Task: estimate the DFT-PBEsol result for Mn6CAs2 (P-31m) (at 10 GPa).
Answer: bulk modulus B 256 GPa

Task: estimate the LAK result for ZnGeSb (P-3m1) (remark: doubtful: it includes the strain energy of another functional's geometry).
Answer: E_f 0.0 eV atom⁻¹